Formula  System  Method  Remark  log10 of the pseudo-first-order Eyring rate constant per bond in s⁻¹ at 80 °C and 1 mol/L etchant
the aqueous cleavage of the Sb-O bond of Sb(OH)2-OSb(OH)2 (a cluster model of the native oxide of a III-V compound of Sb) by F⁻  3 further explicit waters, etchant at 1 mol/L, associative path  ωB97M-V/C-PCM//B3LYP-D4  this method missed its lab check; the change with temperature is unreliable  4.6
cleavage of the Si–Si bond in the Si cluster model Si(OH)3-SiH3 by aqueous OH⁻  1 further explicit water, etchant at 1 mol/L, associative path  r²SCAN-D4/SMD//B3LYP-D4  this method missed its lab check; the change with temperature is unreliable; with so few waters the separated reactants lie too high, so the etchant seems too reactive  5.6